YLuO₃ [R3c], (112̄0)-oriented surface, film thickness 11.4 Å | HSEsol (remark: doubtful: it includes the strain energy of another functional's geometry) | surface formation energy 1.50 J m⁻²
CaPb [P4/mmm], (110)-oriented surface, film thickness 15.1 Å | DFT-r2SCAN | surface formation energy 0.52 J m⁻²
AlBN₂ [Pc], (010)-oriented surface, film thickness 5.6 Å | DFT (LDA) (remark: doubtful: it includes the strain energy of another functional's geometry) | surface formation energy 2.72 J m⁻²
SrPbSe₂ [P4/mmm], (110)-oriented surface, film thickness 15.4 Å | HISS+SOC (remark: doubtful: it includes the strain energy of another functional's geometry) | surface formation energy 0.28 J m⁻²
SnSeTe [C2/m], (110)-oriented surface, film thickness 3.8 Å | DFT-r2SCAN (remark: doubtful: it includes the strain energy of another functional's geometry) | surface formation energy 0.01 J m⁻²
LiLa2TaO6 [R-3], (11-20) surface, 11.3 Å film | mBEEF (remark: doubtful: it includes the strain energy of another functional's geometry) | surface formation energy 0.69 J m⁻²
LaAuS₂ [C2/m], (010)-oriented surface, film thickness 11.5 Å | DFT-HSE06 (remark: doubtful: it includes the strain energy of another functional's geometry) | surface formation energy 0.50 J m⁻²
AgAl [C2/m], (100)-oriented surface, film thickness 4.1 Å | DFT-HSE06 (remark: doubtful: it includes the strain energy of another functional's geometry) | surface formation energy 1.04 J m⁻²
Zr2Nb2C3 [R-3m], (11-20) surface, 4.8 Å film | DFT (LDA) (remark: doubtful: it includes the strain energy of another functional's geometry) | surface formation energy 3.17 J m⁻²
CaPdAuAg [I4̄m2], (100)-oriented surface, film thickness 4.2 Å | DFT-PBEsol | surface formation energy 0.97 J m⁻²
GaAl₄PAs₄ [Imm2], (100)-oriented surface, film thickness 8.0 Å | DFT-HSE06 | surface formation energy 0.81 J m⁻²
ordered WGe₀.₅Si₁.₅ [P2₁/m], (100)-oriented surface, film thickness 9.1 Å | DFT-PBEsol | surface formation energy 2.49 J m⁻²
Rh₃Sn [Pm3̄m], (111)-oriented surface, film thickness 4.5 Å | SCAN+rVV10 | surface formation energy 1.71 J m⁻²
NpIr₂Si₂ [P4/nmm], (100)-oriented surface, film thickness 4.1 Å | PBEsol+SOC (remark: not the ground state; doubtful: the run may have ended in a false, metastable or unconverged electronic or spin state) | surface formation energy 1.90 J m⁻²
Bi₃AsSe₂ [C2/c], (010)-oriented surface, film thickness 20.7 Å | HISS (remark: doubtful: it includes the strain energy of another functional's geometry) | surface formation energy 0.08 J m⁻²
VTlF2 [R-3m], (11-20) surface, 8.2 Å film | DFT-PBEsol | surface formation energy 0.62 J m⁻²
Sc₂RhGeSi [C2/m], (001)-oriented surface, film thickness 8.4 Å | DFT-HSE06 (remark: doubtful: it includes the strain energy of another functional's geometry) | surface formation energy 1.34 J m⁻²
beta-TiCu₄, (001)-oriented surface, film thickness 6.4 Å | DFT-PBEsol | surface formation energy 2.11 J m⁻²
Sc2NiAl4Si2 [I4/mmm], (001) surface, 9.3 Å film | DFT (LDA) (remark: doubtful: it includes the strain energy of another functional's geometry) | surface formation energy 1.35 J m⁻²
IrRh₂Pt [P4/mmm], (110)-oriented surface, film thickness 7.6 Å | DFT-r2SCAN | surface formation energy 2.70 J m⁻²
BaMgS₂ [Pmmn], (001)-oriented surface, film thickness 9.4 Å | PET-OMat-S (machine-learned potential) | surface formation energy 0.36 J m⁻²
Sc₂Pd₃Al [P3̄m1], (101̄0)-oriented surface, film thickness 3.9 Å | DFT-PBEsol | surface formation energy 1.62 J m⁻²
Ti2PdN [P63/mmc], (11-20) surface, 4.4 Å film | PET-MAD-S 1.6 (machine-learned potential) | surface formation energy 2.38 J m⁻²
ordered AlP₀.₆Sb₀.₄ [Imm2], (100)-oriented surface, film thickness 4.1 Å | PET-OMAD-S (machine-learned potential) | surface formation energy 0.66 J m⁻²
Co₂Sb₃ [R3̄c], (101̄1)-oriented surface, film thickness 7.9 Å | DFT (LDA) (remark: doubtful: it includes the strain energy of another functional's geometry) | surface formation energy 1.34 J m⁻²
Pd₃Sb₂ [Ibam], (010)-oriented surface, film thickness 16.3 Å | MACE-MPA-0 (machine-learned potential) | surface formation energy 0.43 J m⁻²
Ca3Ag2Zn [P4/mmm], (110) surface, 7.7 Å film | DFT-PBEsol | surface formation energy 0.71 J m⁻²
NbWAl6 [C2/m], (010) surface, 5.8 Å film | PET-OMat-S (machine-learned potential) | surface formation energy 1.87 J m⁻²
TiCoAl₂ [R3̄m], (112̄0)-oriented surface, film thickness 4.1 Å | r²SCAN+rVV10 (remark: doubtful: it includes the strain energy of another functional's geometry) | surface formation energy 1.81 J m⁻²
Cd4ZnSeTe4 [I-4m2], (100) surface, 4.5 Å film | optPBE-vdW (remark: doubtful: it includes the strain energy of another functional's geometry) | surface formation energy 0.29 J m⁻²
Ti₂TaMo₂ [R3̄m], (0001)-oriented surface, film thickness 4.6 Å | MACE-MPA-0 (machine-learned potential) | surface formation energy 2.07 J m⁻²
Al2S3 [C2/m], (100) surface, 14.9 Å film | HSE12 (remark: doubtful: it includes the strain energy of another functional's geometry) | surface formation energy 0.19 J m⁻²